{"compound": "ordered Ta0.2Nb0.8N", "space_group": "P-6m2", "system": "ε_biax = +1.5% in the (0001) plane", "method": "GGA-PBEsol", "strain perpendicular to the (0001) plane [%]": -0.526}
{"compound": "PbHgSeTe", "space_group": "P63mc", "system": "ε_biax = +2.4% in the (0001) plane", "method": "PBE+D3(BJ)", "strain perpendicular to the (0001) plane [%]": -1.908}
{"compound": "1T-NbSe2", "space_group": "P-3m1", "system": "-0.5% biaxial strain in the (0001) plane", "method": "PBE+D3(BJ)", "strain perpendicular to the (0001) plane [%]": 0.260}
{"compound": "In5AlP4As2", "space_group": "P3m1", "system": "-3% biaxial strain in the (0001) plane", "method": "r²SCAN", "strain perpendicular to the (0001) plane [%]": 1.579}
{"compound": "CuPt-ordered InGaSb2", "space_group": "R3m", "system": "+2% biaxial strain in the (0001) plane", "method": "GGA-PBEsol", "strain perpendicular to the (0001) plane [%]": -1.167}
{"compound": "HfTiTaN3", "space_group": "P-3m1", "system": "ε_biax = +1.5% in the (0001) plane", "method": "LDA", "strain perpendicular to the (0001) plane [%]": -1.454}
{"compound": "Ti2W2AlC3", "space_group": "P3m1", "system": "+0.5% biaxial strain in the (0001) plane", "method": "r²SCAN", "strain perpendicular to the (0001) plane [%]": -0.330}
{"compound": "HfZrCN", "space_group": "R3m", "system": "ε_biax = -0.75% in the (0001) plane", "method": "GGA-PBEsol", "strain perpendicular to the (0001) plane [%]": 0.467}
{"compound": "Cd5Zn3SSe7", "space_group": "R3m", "system": "ε_biax = -3.6% in the (0001) plane", "method": "GGA-PBEsol", "strain perpendicular to the (0001) plane [%]": 2.922}
{"compound": "Co3ZnSi5", "space_group": "P3m1", "system": "ε_biax = +1.2% in the (0001) plane", "method": "GGA-PBE", "strain perpendicular to the (0001) plane [%]": -1.309}
{"compound": "Ti2SSe2Te", "space_group": "P3m1", "system": "ε_biax = +3% in the (0001) plane", "method": "rev-vdW-DF2", "strain perpendicular to the (0001) plane [%]": -2.712}
{"compound": "Ba2TiVS6", "space_group": "P-3m1", "system": "ε_biax = -1% in the (0001) plane", "method": "GGA-PBE", "strain perpendicular to the (0001) plane [%]": 0.360}